Simulation summary

compound; system; method; remark; weakening of adsorption relative to the clean surface (positive if weaker) [eV]
HCO adsorbed at Ru(0001) with 1.3 nm⁻² of pre-adsorbed chd; 1.59 nm² cell, chd: 1,3-cyclohexadiene; RPBE//rev-vdW-DF2; "the same calculation in rev-vdW-DF2 missed its lab check on clean surfaces; an adsorbed state may be short-lived; the search may have missed a lower arrangement of the layer; the clean surface's cell may differ in width"; 0.00
Ir(EtCp)(cod) adsorbed on Ir(211) precovered with 7.7 O per nm²; 1.82 nm² cell, cod: 1,5-cyclooctadiene; r2SCAN+rVV10//rev-vdW-DF2; "the same calculation in rev-vdW-DF2 missed its lab check on clean surfaces; an adsorbate's ring lies on the surface, and has nearly left its metal; it binds differently on the clean surface"; 2.41